Q: What does TASK give for the point defect Mn_Ga in beta-GaS (1 in 16)?
A: The net spin magnetic moment per cell is 4 Bohr magnetons and the maximum local spin moment is 4.115 Bohr magnetons.

Task: estimate the vdW-DF3-opt2 result for the Zr4TiIn3 (100) surface [I4/mmm] (10.8 Å film).
Answer: average DOS within approximately ±0.2 eV of the Fermi level 1.074 states/eV per atom

Task: estimate the r2SCAN+D3(BJ) result for the point defect Sn_Bi (site 3 of 3) in ScBi3Sb2Te9 [P3m1] (1 in 9).
Answer: a 4.291 Å, lattice parameter c 31.16 Å, average nearest-neighbor distance at the 6-coordinate dopant site 3.138 Å and atomic volume change ΔΩ/Ω0 -0.911 %

Task: estimate the BEEF-vdW result for the point defect Zr_Ga× (11-fold site) in ZrMnGa5 [P4/mmm] (28-atom cell).
Answer: average DOS within approximately ±0.4 eV of the Fermi level 0.487 states/eV per atom, spin polarization around the Fermi energy -20.16 %, net spin magnetic moment per cell 6.651 Bohr magnetons and maximum local spin moment 2.204 Bohr magnetons